With GGA-PBE, we obtain for ordered InAs0.5Sb0.5 (C222) (-1.5% strain along the [100] axis, no transverse cell relaxation) a mean nearest-neighbour (NN) spacing of 2.915 Å, a shortest center-to-vertex distance in the In coordination polyhedron of 2.871 Å and a longest In–neighbour distance in the first coordination sphere of 3.137 Å.

Calculations on TaNbO5 (P2_1/m) ((001)-plane biaxial strain: +3.6%, cell clamped out of plane) with GGA-PBEsol yield a mean nearest-neighbour (NN) spacing of 1.968 Å, a shortest center-to-vertex distance in the Ta coordination polyhedron of 1.955 Å and a longest Ta–neighbour distance in the first coordination sphere of 2.127 Å.

With PBE+D3(BJ), we obtain for NbAsBr (P3m1) (same cell size and shape as NbPBr) a mean nearest-neighbour (NN) spacing of 2.599 Å and an average of the 3 shortest interatomic distances from the As site of 2.563 Å.

Calculations on SiTa (I-4m2) (same cell size and shape as SiGa) with GGA-PBE yield a mean nearest-neighbour (NN) spacing of 2.603 Å and an average of the 6 shortest interatomic distances from the Ta site of 2.646 Å.

Calculations on NaLiBa2As2 (P-62m) ((10-10)-plane biaxial strain: +3%, cell clamped out of plane) with GGA-PBE yield a mean nearest-neighbour (NN) spacing of 3.132 Å, a shortest center-to-vertex distance in the Na coordination polyhedron of 3.105 Å and a longest Na–neighbour distance in the first coordination sphere of 3.896 Å.

Calculations on YScGaN3 (I4mm) (same cell size and shape as YScInN3) with GGA-PBEsol yield a mean nearest-neighbour (NN) spacing of 2.145 Å and an average of the 6 shortest interatomic distances from the Ga site of 2.352 Å.

With GGA-PBE, we obtain for KBiZr2O6 (Pmm2) (+3.6% strain along the [010] axis, no transverse cell relaxation) a mean nearest-neighbour (NN) spacing of 2.176 Å, a shortest center-to-vertex distance in the Zr coordination polyhedron of 1.985 Å and a longest Zr–neighbour distance in the first coordination sphere of 2.315 Å.

With GGA-PBEsol, we obtain for PbSiO4 (I-4m2) (same cell size and shape as GeSiO4) a mean nearest-neighbour (NN) spacing of 1.732 Å and an average of the 6 shortest interatomic distances from the Pb site of 1.979 Å.

Calculations on rock-salt VN (Fm-3m) (same cell size and shape as VC) with DFT-LDA yield a mean nearest-neighbour (NN) spacing of 2.044 Å and an average of the 6 shortest interatomic distances from the N site of 2.044 Å.

With GGA-PBEsol, we obtain for β-quartz SiO2 ((0001)-plane biaxial strain: -3%, cell clamped out of plane) a mean nearest-neighbour (NN) spacing of 1.597 Å, a shortest center-to-vertex distance in the O coordination polyhedron of 1.597 Å and a longest O–neighbour distance in the first coordination sphere of 1.597 Å.

Calculations on HfNBr (R-3m) (same cell size and shape as HfNCl) with PBE+D3(BJ) yield a mean nearest-neighbour (NN) spacing of 2.344 Å and an average of the 6 shortest interatomic distances from the Br site of 2.982 Å.

With GGA-PBEsol, we obtain for ordered Cd0.5Mg0.5Te (P3m1) ((0001)-plane biaxial strain: +1.6%, cell clamped out of plane) a mean nearest-neighbour (NN) spacing of 2.825 Å, a shortest center-to-vertex distance in the Mg coordination polyhedron of 2.820 Å and a longest Mg–neighbour distance in the first coordination sphere of 2.821 Å.

With GGA-PBEsol, we obtain for CaGe (Cmcm) (on the lattice of CaSi) a mean nearest-neighbour (NN) spacing of 2.781 Å and an average of the 2 shortest interatomic distances from the Ge site of 2.532 Å.

With GGA-PBE, we obtain for Li2ZrMoO6 (R3) (+3% [11-20]/[0001] shear strain) a mean nearest-neighbour (NN) spacing of 1.936 Å, a shortest center-to-vertex distance in the Li coordination polyhedron of 1.999 Å and a longest Li–neighbour distance in the first coordination sphere of 2.211 Å.

With GGA-PBEsol, we obtain for PtPd2Ni5Si8 (Pm) ((100)-plane biaxial strain: -4.5%, cell clamped out of plane) a mean nearest-neighbour (NN) spacing of 2.253 Å, a shortest center-to-vertex distance in the Pt coordination polyhedron of 2.341 Å and a longest Pt–neighbour distance in the first coordination sphere of 2.752 Å.

With GGA-PBEsol, we obtain for anatase TiO2 (I41/amd) (on the lattice of IrO2) a mean nearest-neighbour (NN) spacing of 1.979 Å and an average of the 6 shortest interatomic distances from the Ti site of 1.982 Å.

Calculations on a 2D sheet of Sb2AsPS8 with r²SCAN yield a mean nearest-neighbour (NN) spacing of 2.158 Å, a vertical height h between the lowest and highest atoms of 4.117 Å, a lattice parameter a of 5.767 Å, a unit cell dimension b of 8.595 Å and a mean first-shell distance at the S site of 2.114 Å.

With GGA-PBEsol, we obtain for La2ScAlO6 (R-3) (same cell size and shape as Y2ScAlO6) a mean nearest-neighbour (NN) spacing of 1.988 Å and an average of the 6 shortest interatomic distances from the La site of 2.525 Å.

With GGA-PBEsol, we obtain for TaNb2PO10 (P4mm) (same cell size and shape as TaNb2VO10) a mean nearest-neighbour (NN) spacing of 1.820 Å and an average of the 5 shortest interatomic distances from the P site of 1.697 Å.

Calculations on ordered PtGe0.5Si0.5 (Pmc2_1) (-4.5% strain along the [010] axis, no transverse cell relaxation) with GGA-PBE yield a mean nearest-neighbour (NN) spacing of 2.437 Å, a shortest center-to-vertex distance in the Ge coordination polyhedron of 2.490 Å and a longest Ge–neighbour distance in the first coordination sphere of 2.969 Å.

With GGA-PBEsol, we obtain for ZnSiCS (P3m1) (same cell size and shape as CdSiCS) a mean nearest-neighbour (NN) spacing of 2.128 Å and a mean first-shell distance at the Zn site of 2.185 Å.

With GGA-PBE, we obtain for Ti2HfCN2 (P3m1) ((0001)-plane biaxial strain: +2%, cell clamped out of plane) a mean nearest-neighbour (NN) spacing of 2.203 Å, a shortest center-to-vertex distance in the C coordination polyhedron of 2.208 Å and a longest C–neighbour distance in the first coordination sphere of 2.262 Å.

Calculations on ordered Hf0.5Zr0.5Se2 (I-4m2) (+3% strain along the [001] axis, no transverse cell relaxation) with GGA-PBEsol yield a mean nearest-neighbour (NN) spacing of 2.637 Å, a shortest center-to-vertex distance in the Zr coordination polyhedron of 2.642 Å and a longest Zr–neighbour distance in the first coordination sphere of 2.667 Å.

With GGA-PBEsol, we obtain for ordered Pt2Ge1.5Si1.5 (Pm) (+4.5% [100]/[001] shear strain) a mean nearest-neighbour (NN) spacing of 2.430 Å, a shortest center-to-vertex distance in the Ge coordination polyhedron of 2.404 Å and a longest Ge–neighbour distance in the first coordination sphere of 2.866 Å.